Simulation summary

N<sub>4</sub>SiSnZn<sub>2</sub> [I-4] by mBEEF → volume 11.9 Å^3/atom